DFT results

When an isolated copper adatom on the (111) surface of rhodium subjected to 1.5% tensile biaxial strain is calculated with transition-state theory on PBEsol (remark: not checked against measurements; only a scale, as the barrier is under 3 kT), the hop frequency per pathway in the easiest direction at 250 °C is 1.3e+11 s⁻¹ and the hop frequency per pathway in the easiest direction at 400 °C is 2.4e+11 s⁻¹.

When tetragonal ZnP4 in No. 92 is calculated with rev-vdW-DF2 (remark: not checked against measurements), the E_form (from solid Zn and black phosphorus) is -0.12 eV atom⁻¹.